{"formula": "Al2HfMgO6", "sg": "R3", "xc": "HSE06", "calculated smallest direct gap [eV]": 6.964}
{"formula": "CdS3TeZn3", "sg": "Cm", "case": "+3% uniaxial deformation along [100], cell otherwise fixed", "xc": "WC", "remark": "doubtful: the gap is so narrow that the bands may be crossed or inverted", "calculated smallest direct gap [eV]": 0.153}
{"formula": "Ba4S3Se", "sg": "Pm-3m", "xc": "r²SCAN", "calculated smallest direct gap [eV]": 2.520}
{"formula": "Ag2HgSTe3Zr", "sg": "Cm", "xc": "HSE06", "calculated smallest direct gap [eV]": 1.215}
{"formula": "Pb4SSe2Te", "sg": "R3m", "xc": "PBEsol", "calculated smallest direct gap [eV]": 0.306}
{"formula": "Al6AsN5", "sg": "P31m", "xc": "HSE06", "calculated smallest direct gap [eV]": 4.006}
{"formula": "ZrHf2SSe5", "sg": "P3m1", "case": "-0.5% uniaxial strain along [11-20]", "xc": "HSE06", "calculated smallest direct gap [eV]": 1.634}
{"formula": "Ca2LaNbO6", "sg": "I4/m", "xc": "r²SCAN", "calculated smallest direct gap [eV]": 3.595}